First-principles data

Q: What does hybrid DFT (HSE06) give for RbAgS3 [C2/c]?
A: The hole mass (harmonic mean over directions) is 2.621 m_e.

Task: estimate the PET-MAD-S 1.6 (machine-learned potential) result for Pd3Au8 [C2/m].
Answer: bulk modulus 120 GPa

Q: What does DFT (LDA) give for BiSe2 [C2/m]?
A: The theoretical smallest direct gap is 0.664 eV.

Q: What does optB88-vdW give for TiTaC(11-20) surface [P3m1] (4.6 Å thick)?
A: The density of states within about 0.2 eV of the Fermi level is 0.785 states/eV per atom.

Task: estimate the rVV10 result for a germanium dopant on an aluminum site (Ge_Al) in Ga3Al2Sb5 [C2] (1/8 substitution).
Answer: theoretical gap between filled and empty levels 0.000 eV

Q: What does DFT (r2SCAN) give for HfTiCu [P4/nmm]?
A: The energy of formation is -0.1 eV/atom.

Task: estimate the DFT (r2SCAN) result for Cd2HgTe3(010) surface [Cc] (20.7 Å thick).
Answer: ionization energy 5.4 eV

Q: What does hybrid DFT (HSE06) give for Pd3Se4 [C2/m] (remark: doubtful: it includes the strain energy of another functional's geometry)?
A: The energy of formation is -0.3 eV/atom.